We ran WC on the (010) surface of AlGaAsSb (Pmm2) (6.3 Å thick film) (remark: doubtful) and found that its work function is 4.7 eV.